Simulation summary

P-3m1 MgAl2C2(10-11) on Pnma Sr2Ge(001) by r2SCAN+rVV10 with HSE06 band edges → VBM of the film relative to the substrate -0.541 eV, CBM of the film relative to the substrate 1.20 eV
Fm-3m ErAs(100) on Im-3m W(110) by r2SCAN+rVV10 → work of separation 2.60 J m⁻², shortest film–substrate distance 2.57 angstrom, ΔΦ (film relative to the substrate) -0.921 eV
Cmcm ZrSi2(001) on I41/amd HfSiO4(110) by r2SCAN+rVV10 → shortest film–substrate distance 1.82 angstrom, interface dipole Δ 0.300 eV
perovskite CaSnO3(001)/cubic GaAs(110) heterojunction by r2SCAN+rVV10 with HSE06 band edges → VBM of the film relative to the substrate -3.69 eV, CBM of the film relative to the substrate -0.786 eV